La4 Ni3 Sb8 (P4̄m2, #115), neutral antimony-site vacancy (V_Sb) (site 3 of 4), 30-atom supercell / HSE06 / density of states within about 0.4 eV of the Fermi level: 0.476 states/eV per atom
As1 Ga4 P3 (Cmc2₁, #36), neutral arsenic antisite on the phosphorus site (As_P) (site 1 of 2), 32-atom supercell / r2SCAN / theoretical widest gap near the Fermi level: 1.497 eV / theoretical gap between filled and empty levels: 1.497 eV [observed: GaP0.75As0.25 (alloy, F-43m): band gap = 2.12 eV (300 K, indirect, single-crystal epitaxial film, optical measurement)]
B4 Ru1 U1 (Cmmm, #65) / HSE06 / density of states within about 0.4 eV of the Fermi level: 0.347 states/eV per atom
Au1 Cd1 Rb1 S2 (0 0 1) surface (Pcca, #54), thickness t = 7.0 Å / r2SCAN / surface energy: 0.5 J/m2
Ga1 In1 Sr1 Zn2 (1 0 0) surface (I4mm, #107), thickness t = 6.6 Å / BEEF-vdW / work function: 3.8 eV
Mn1 S4 Sb2 (P1̄, #2) / LDA (remark: not the ground state) / largest spin moment on one atom: 4.155 μB
F6 Ga1 Nb1 (R3̄, #148), vanadium-on-niobium substitution, substitution level 1/4 / HSE06 / theoretical gap between filled and empty levels: 2.116 eV
BaRu2Ge2 (Fddd), (010) surface, 7.9 Å film / PBEsol / surface energy: 1.6 J/m2